DFT results

Compound, System, Theory, Remark, NQCC C_Q for ²H [MHz], ηQ
InGaZnO4 in a low-density amorphous state at 4.75 g/cm³, "H atom (neighbours Zn at 1.65 Å (which has 3 O), Zn at 1.68 Å (4 O); nearest O at 2.56 and 2.68 Å) at an O vacancy holding one H (charge +1; as H on metal; the missing O was bonded to 1 In, 1 Ga and 2 Zn; nearest metals Zn at 1.7 Å, Zn at 1.9 Å, Ga at 2.2 Å, In at 2.5 Å and Zn at 3.1 Å)", LAK on r2SCAN geometries, "such values missed their lab check, which had only other elements; a learned potential made the glass", 0.076, 0.29